DFT results

TaSbO$_5$ in P2/m, -1.2% (001) biaxial strain by GGA-PBEsol → electron effective mass m* 0.30 m0
SnCN$_2$ in R$\bar{3}$m by r²SCAN → mass per unit volume 4.064 g/cm³, average nearest-neighbor distance 1.568 Å, unit cell dimension a 3.857 Å, c lattice constant 15.11 Å, mean bond length between the Sn site and its 6 nearest neighbours 2.570 Å
ScNi$_2$F$_8$ in I$\bar{4}$2m by PBE+U → net magnetic moment μ 0.45 Bohr magnetons per atom
Ni$_3$Ag$_3$Sn$_2$ in Pmm2 by GGA-PBEsol → electronic density of states near the Fermi level (within about 0.2 eV) 0.602 states/eV per atom